First-principles data

HISS gives a near-interface C dangling bond (three C–Si back bonds) in polar-face 4H-SiC/SiO2 after Br addition (d = 1.0 Å into 4H-SiC, interface 2: SiO2/C-face 4H-SiC(000-1)) (remark: one site in one model; the site was built around H, so may be tight; a lower structure may be missing; not checked against measurements) a binding energy Eb referenced to an isolated Br atom, positive for a bound state, with the defect charge unchanged at 0 of 0.52 eV, an Eb(Br) (free-atom reference, EF = EV of 4H-SiC, positive if bound) of 0.52 eV, an energy cost of removing the bound Br as a free atom with EF at mid-gap of 4H-SiC of 0.52 eV and a binding energy with respect to free atomic bromine for a Fermi level at the 4H-SiC conduction-band edge (positive means favourable) of -0.96 eV.
DFT-HSE06 predicts that a Si dangling bond (backed by two Si and one Ge, a centre of the Pb family) with added Br near the interface of SiO2 on strained Si0.75Ge0.25(001), lattice-matched in-plane to Si (distance from interface 1 into the Si0.75Ge0.25: 0.9 Å) (remark: one site in one model; the site was built around H, so may be tight; a lower structure may be missing; not checked against measurements) has a binding energy Eb referenced to an isolated Br atom, positive for a bound state, with the defect charge unchanged at 0 of 3.12 eV, an energy gain upon attaching an isolated bromine atom with the electron chemical potential at the VBM of Si0.75Ge0.25 of 3.12 eV, a Br binding energy Eb (free-atom reference, positive if bound, EF at Si0.75Ge0.25 midgap) of 3.12 eV and a Br binding energy Eb (free-atom reference, positive if bound, EF at the Si0.75Ge0.25 CBM) of 2.77 eV.
DFT-r2SCAN predicts that an As dangling bond (backed by one As, one Ga and one In) with added Br near the interface of Al2O3 on As-terminated In0.5Ga0.5As(001) (0.9 Å into the In0.5Ga0.5As from interface 1, the upper As-terminated (001) face of In0.5Ga0.5As against Al2O3) (remark: one site in one model; the carrier is trapped on other atoms nearby; the site was built around H, so may be tight; a lower structure may be missing; the passivant also bonds to other atoms; not checked against measurements) has a binding energy Eb referenced to an isolated Br atom, positive for a bound state, with the defect charge unchanged at 0 of 2.16 eV.